DFT results

We ran DFT (r2SCAN) on orthorhombic Sc3AlSi2 (Immm, orthorhombic) and found that its magnetic moment is 0.00 μB/atom.
When orthorhombic YCu6In6 (Immm, orthorhombic) is calculated with DFT (r2SCAN), the magnetic moment is 0.00 μB/atom.
When beta-magnesium pyrophosphate is calculated with DFT (r2SCAN), the magnetic moment is 0.00 μB/atom.
When tetragonal Al2GeSe (I-42d, tetragonal) is calculated with r2SCAN+rVV10, the magnetic moment is 0.00 μB/atom.
We ran DFT (r2SCAN) on trigonal CaBeO2 (P3121, trigonal) and found that its magnetic moment is 0.00 μB/atom.
When MgZn3Te4 (I-42m) is calculated with HSE06+D3, the magnetic moment is 0.00 μB/atom.
When tetragonal Pr2CuAg (P4/mmm, tetragonal) is calculated with DFT (r2SCAN) (remark: 4f moments left out), the magnetic moment is 0.00 μB/atom.
We ran DFT (PBEsol) on tetragonal Cu16Cd7ZnO32 (I-4, tetragonal) and found that its magnetic moment is 0.00 μB/atom.
We ran DFT (r2SCAN) on Hf5TiN6 (P-3m1) and found that its magnetic moment is 0.00 μB/atom.
We ran r2SCAN+U+rVV10 on Ca2TiWO6 (P21/c) and found that its magnetic moment is 0.00 μB/atom.
When orthorhombic Sr2TiO4 (strontium orthotitanate) (Pbam, orthorhombic) is calculated with DFT (r2SCAN), the magnetic moment is 0.00 μB/atom.
We ran r2SCAN+rVV10 on tetragonal Ta5Mo (P4/mmm, tetragonal) and found that its magnetic moment is 0.00 μB/atom.
We ran DFT (r2SCAN) on orthorhombic Dy2Ni2Hg (Cmmm, orthorhombic) (remark: 4f moments left out) and found that its magnetic moment is 0.00 μB/atom.
When monoclinic Ba2Y2O5 (C2/m, monoclinic) is calculated with r2SCANh, the magnetic moment is 0.00 μB/atom.
When trigonal Li9AgCd2 (P-3m1, trigonal) is calculated with DFT (PBEsol), the magnetic moment is 0.00 μB/atom.
When hexagonal SrIn2Bi2 (P63/mmc, hexagonal) is calculated with DFT (r2SCAN), the magnetic moment is 0.00 μB/atom.
We ran r2SCANh on tetragonal NaBa8Zn7As8F8 (I-4m2, tetragonal) and found that its magnetic moment is 0.00 μB/atom.
When CuAuGa2O4 (P-6m2) is calculated with DFT (r2SCAN), the magnetic moment is 0.00 μB/atom.
We ran DFT (r2SCAN) on BaAl2Ti2O8 (C2/c) and found that its magnetic moment is 0.00 μB/atom.
When orthorhombic CaCuVO4 (Cmcm, orthorhombic) is calculated with DFT (r2SCAN), the magnetic moment is 0.00 μB/atom.
When tetragonal RbAg7Ta4Nb4O24 (I4mm, tetragonal) is calculated with hybrid DFT (HSE06), the magnetic moment is 0.00 μB/atom.
When tetragonal Ta4Co5 (I4/mmm, tetragonal) is calculated with DFT (r2SCAN), the magnetic moment is 0.47 μB/atom.
We ran DFT (r2SCAN) on BaPt2Al (P63/mmc) and found that its magnetic moment is 0.00 μB/atom.
When tetragonal NaYMg30O32 (P4/mmm, tetragonal) is calculated with DFT (r2SCAN), the magnetic moment is 0.00 μB/atom.
When rhombohedral Sb2TeS2 (R3m, rhombohedral) is calculated with rev-vdW-DF2, the magnetic moment is 0.00 μB/atom.
When Os2Ge (Pnma) is calculated with DFT (r2SCAN), the magnetic moment is 0.00 μB/atom.
When cubic MoZn7 (Fm-3m, cubic) is calculated with DFT (r2SCAN), the magnetic moment is 0.00 μB/atom.
When monoclinic Zr3ZnGa3 (C2/m, monoclinic) is calculated with DFT (r2SCAN), the magnetic moment is 0.00 μB/atom.
When rhombohedral SrCu4As2 (R-3m, rhombohedral) is calculated with DFT (r2SCAN), the magnetic moment is 0.00 μB/atom.
When rhombohedral ZnSn(BO3)2 (R-3, rhombohedral) is calculated with hybrid DFT (HSE06), the magnetic moment is 0.00 μB/atom.
We ran r2SCAN+rVV10 on monoclinic Sr8Mn15CdSb16 (Cm, monoclinic) and found that its magnetic moment is 0.12 μB/atom.
We ran DFT (r2SCAN) on tetragonal In2AsS (P4/mmm, tetragonal) and found that its magnetic moment is 0.00 μB/atom.